According to DFT (r2SCAN), rhombohedral Sc4CuAg3O8 (space group R-3m) has a hole mass (harmonic mean over directions) of 0.947 m_e and an energy of mixing from ScCuO2 and ScAgO2 in the R-3m structure of 12.22 meV/atom.

At the GLLB-SC level, trigonal Ca3Mg6SbP2As3 (space group P31m) shows a hole mass (harmonic mean over directions) of 0.356 m_e.

According to hybrid DFT (HSE06), BaAu2SnS4 (space group I222) has a hole mass (harmonic mean over directions) of 0.598 m_e.

According to DFT (r2SCAN), orthorhombic Sr3AsSb (space group Pmmn) has a hole mass (harmonic mean over directions) of 0.927 m_e, a shear modulus (Hill average) of 21.18 GPa, a Young's modulus (Hill average) of 52.86 GPa, a Poisson's ratio (Hill average) of 0.248, a longitudinal speed of sound in a polycrystal of 3.849 km/s and a transverse speed of sound in a polycrystal of 2.228 km/s.